We ran DFT (PBEsol) on ZnPbGeO4 (space group Pmc21) (remark: without LO-TO splitting) and found that its top optical phonon is 542 cm-1.
When Ba2Ag5BiSe6 (space group C2/m) is calculated with PET-MAD-S 1.6+D3(BJ) (machine-learned potential), the volume is 25.6 Å³/atom.
We ran r2SCAN+SOC on KRb3Sr4As4 (space group I4mm) and found that its mean electron mass is 0.25 m_e.
When Ba3Sr (space group No. 187) is calculated with HISS (remark: without LO-TO splitting), the top optical phonon is 75 cm-1.
When Hf2Nb5 (space group R-3m) is calculated with r2SCAN meta-GGA, the density is 10.22 g/cm³, the mean distance to the nearest neighbour is 2.883 Å, the lattice constant a is 4.737 Å, the lattice constant c is 20.60 Å and the mean distance from the Hf site to its 8 nearest neighbours is 2.930 Å.
We ran OFR2 on ScTiRh (space group No. 189) and found that its density of states within about 0.2 eV of the Fermi level is 1.213 states/eV per atom.
We ran r2SCAN meta-GGA on Hg2B (space group No. 164) and found that its volume is 19.0 Å³/atom.
We ran DFT-LDA on Pt3Ag2Cu (space group No. 164) and found that its volume is 14.5 Å³/atom.